Calculated properties

DFT (r2SCAN) predicts that PbSeS (P2/m) has a cell length a of 5.546 Å, a unit-cell parameter b of 4.479 Å, a cell length c of 7.241 Å, a mass per unit volume of 5.892 g/cm^3, an average nearest-neighbour interatomic distance of 2.486 Å and a lattice angle β of the conventional cell of 94.16 degrees.